Computed values

tetragonal Ni2CsGe2 (space group No. 139) was studied in r2SCAN, where its density equals 5.69 g/cm³, its energy above competing phases equals 120 meV/atom, its cohesive energy equals 3.71 eV/atom and its states at Fermi level equals 0.52 per eV per atom.